Calculated properties

| compound | symmetry | case | functional | remark | result |
|---|---|---|---|---|---|
| LaGe(210) surface | Pnma | - | r²SCAN | - | surface formation energy 0.80 J/m² |
| NdH2Cl | R-3m | - | HSE06 | 4f levels left out | theoretical direct band gap 2.69 eV; theoretical band gap in the presence of spin-orbit coupling 2.56 eV |
| TiPtSi(112) surface | Pnma | slab: large | r²SCAN | - | r2SCAN-calculated hydrogen adsorption energy ΔE_H -0.82 eV; r2SCAN-calculated nitrogen adsorption energy ΔE_N -1.66 eV; r2SCAN adsorption energy of H relative to that of N 0.832 eV |
| SD-Li2PO2N | - | - | HSE06 | - | theoretical direct band gap 7.69 eV |